1. SnCuRe2Sb4 in I-42m: DFT (r2SCAN) heat of formation 0.72 eV per atom
2. CdLiPO4 in Pna2_1: DFT (r2SCAN) heat of formation -2.25 eV per atom
3. VTi2Sb in Ama2: DFT (r2SCAN) heat of formation -0.36 eV per atom
4. ordered In0.5Ga0.5Te in R3m: DFT (r2SCAN) heat of formation -0.44 eV per atom
5. Cu2BeSiSe4 in I-42m: DFT (r2SCAN) heat of formation -0.48 eV per atom
6. CoMgO2 in Pna2_1: r2SCAN+U heat of formation -2.08 eV per atom
7. LiKSe in P4/nmm: DFT (r2SCAN) heat of formation -1.41 eV per atom
8. BaRhSnF in P4/nmm: DFT (r2SCAN) heat of formation -1.96 eV per atom
9. Nb2Ti4C3Cl6 in C2/m: r2SCAN+D4 heat of formation -1.53 eV per atom
10. Ga2MnTc in Fm-3m: DFT (r2SCAN) heat of formation -0.18 eV per atom
11. Ac2SrTe4 in C2/m: r2SCAN+rVV10 heat of formation -1.87 eV per atom
12. Ag2AlCrO4 in R-3m: DFT (r2SCAN) heat of formation -1.92 eV per atom
13. RhUC2 in Pmmn: DFT (r2SCAN) heat of formation -0.17 eV per atom
14. CuIr3Na2B4 in C2: DFT (PBE) heat of formation -0.20 eV per atom
15. Pb2Na2CsCl7 in I4/mmm: DFT (r2SCAN) heat of formation -1.76 eV per atom
16. Ge2ClF7 in R3m: r2SCAN+D4 heat of formation -2.35 eV per atom